First-principles data

We ran DD-PBE0 on HSE06 geometries on a vacancy of O in α-Al2O3 (R-3c) (charge +1, spin 1/2, about C2 symmetry) and found that its net spin on all the Al atoms is 0.67 electrons and its net spin on all the O atoms is 0.32 electrons.
We ran HSE06 on a Si-for-N substitution in 2H-AlN (+2 charge state, S = 3/2, near-C3v symmetry) and found that its net spin on all the Al atoms is 0.64 electrons, its net spin on all the N atoms is 0.91 electrons and its net spin on all the Si atoms is 1.45 electrons.